First-principles data

Y4AgZn (P4/mmm) by r²SCAN+SOC → density of states within about 0.4 eV of the Fermi level 1.148 states/eV per atom
Ca2Rh2Fe2AsP3 (C2) by DFT-r2SCAN → energy of formation -0.80 eV/atom
Sr2IrCoSi2 (P-4m2), Pt_Ir, 1 in 4 by DFT-r2SCAN → substitution energy 0.00 eV
HfTiS4, sheet by DFT-HSE06 → calculated widest gap near the Fermi level 1.294 eV, calculated gap between filled and empty levels 1.294 eV
Ti2Ta2CoRu3Al8 (Fmm2) by PET-OMat-S (machine-learned potential) → bulk modulus 121 GPa
Mn2Ni4Zn3 (C2/m), (001) facet, 14.7 Å film by MACE-MPA-0 (machine-learned potential) → surface energy 1.43 J/m2
UWB4 (Cmmm) by DFT-PBEsol → lattice constant a 7.313 Å, lattice constant b 9.327 Å, lattice constant c 3.605 Å, density 12.56 g/cm³, mean distance to the nearest neighbour 1.983 Å, mean distance from U to its 18 nearest neighbours 2.798 Å
Sn3Si5 (P3m1), V_Si[0] (site 4 of 5), 32-atom cell, Sn-rich by PET-OMAD-S (machine-learned potential) → defect formation energy -0.31 eV